orthorhombic LiSb3O4F2 [Amm2] was studied in r2SCAN, where its volume equals 16 Å³ per atom. orthorhombic MgPd5 [Cmmm] (+1.2% biaxial strain in the (001) plane) was studied in PBEsol, where its volume equals 15 Å³ per atom.